Crystal & Case & Theory & Normal component of the MoCl kinetic energy after 119.5 fs [eV] & Normal component of the MoCl kinetic energy after 145.48 fs [eV] & Normal component of the MoCl kinetic energy after 170.59 fs [eV] & Normal component of the MoCl kinetic energy after 203.83 fs [eV] & Normal component of the MoCl kinetic energy after 242.3 fs [eV] & Normal component of the MoCl kinetic energy after 289.01 fs [eV] \\
\hline
1L MoS2 with 1.4 Cl_S substitutions per nm² & recoil ejection of MoCl from the surface, E_kick = 15.32 eV away from the surface along its normal, on MoCl as a whole incl. bridging ligands, single run, 5 Mo-S and 2 Cl-Mo anchoring bonds, Mo 1.77 Å below the topmost atom, 1.40 nm² cell, 0 K & r²SCAN molecular dynamics & 3.14 & 2.42 & 1.78 & 1.32 & 0.95 & 0.76 \\